Simulation summary

compound & symmetry & system & theory & result \\
\hline
Sn4AsSbBr2 & P2/m & - & PET-OMat-S (machine-learned potential) & lowest zone-center optical phonon frequency (negative if imaginary) 15.55 1/cm \\
PdAuZn & I4mm & biaxially strained by +1.5% in the (001) plane & PET-OMAD-S (machine-learned potential) & lowest zone-center optical phonon frequency (negative if imaginary) 103.3 1/cm \\
Cs2OsO2Br4 & C2/m & - & SevenNet-l3i5+D3(BJ) (machine-learned potential) & lowest zone-center optical phonon frequency (negative if imaginary) 14.89 1/cm \\
MnP-type PdSi & Pnma & -1.2% biaxial strain in the (100) plane & DFT (r2SCAN) & lowest zone-center optical phonon frequency (negative if imaginary) 89.86 1/cm \\
CsVP2 & Fd-3m & - & DFT (r2SCAN) & lowest zone-center optical phonon frequency (negative if imaginary) 33.78 1/cm \\
RaSnF6 & R-3 & at 3 GPa & DFT (r2SCAN) & lowest zone-center optical phonon frequency (negative if imaginary) 99.37 1/cm; one-third of the trace of the high-frequency dielectric tensor 2.397; direction-averaged n(0) 1.548; birefringence n_∥ − n_⊥ relative to the optic axis 0.029 \\
Rb2AuI & R-3m & - & DFT (PBEsol) & lowest zone-center optical phonon frequency (negative if imaginary) 41.39 1/cm; one-third of the trace of the high-frequency dielectric tensor 3.322; direction-averaged n(0) 1.823; birefringence n_∥ − n_⊥ relative to the optic axis 0.000 \\
stannite Cu2HgGeS4 & - & - & PET-OMat-S (machine-learned potential) & lowest zone-center optical phonon frequency (negative if imaginary) 45.84 1/cm \\